Simulation summary

gas-phase reaction Ru(cyclo[CHCHCHCHN])(EtCp) + SiH(NH2)3 → RuH(EtCp) + Si(NH2)3(cyclo[NCHCHCHCH]), second reactant: a molecular model of a hydride on nitride; surface modeled: silicon nitride by transition-state theory with Eckart tunneling on PBE0-D3(BJ)//ωB97X-D3(BJ) (remark: not checked against measurements; in ωB97M-V at 300 °C it's limited by the products' separation, so only an upper bound; another of the model's groups binds in the highest saddle, which may lie too low) → log10 rate constant (cm3 molecule-1 s-1, 100 °C, high-P limit) -34.7, log10 rate constant (cm3 molecule-1 s-1, 200 °C, high-P limit) -29.1, log10 rate constant (cm3 molecule-1 s-1, 300 °C, high-P limit) -25.4, log10 rate constant (cm3 molecule-1 s-1, 400 °C, high-P limit) -22.8